## RbSrCo2Br8 (P-1)
r2SCAN+U+rVV10 results
shortest Co–Br distance: 2.39 angstrom
shortest Sr–Br distance: 3.02 angstrom
shortest Rb–Br distance: 3.54 angstrom

## C8H14N4NiO8 (C2/c)
r2SCAN+rVV10 results
mean Bader effective charge QB of Ni: 1.32 e
mean Bader effective charge QB of C: 0.93 e
mean Bader effective charge QB of O: -1.26 e
mean Bader effective charge QB of N: -1.33 e
mean Bader effective charge QB of H: 0.47 e

## SrLa8Co4 (I4/m)
r²SCAN results
unscreened intraband plasma energy: 2.22 eV
lowest principal unscreened plasma frequency: 1.91 eV
lowest-energy plasmon: 9.54 eV
Q_LSP (−ε′/ε″) at 633 nm: 0.18
αs (opaque sample): 40 %
visible light transmission (VLT) through a 10 nm film: 24 %

## ZrRu2Zn (P4/mmm)
r²SCAN results
mean Bader effective charge QB of Zr: 1.57 e
mean Bader effective charge QB of Ru: -0.85 e
mean Bader effective charge QB of Zn: 0.13 e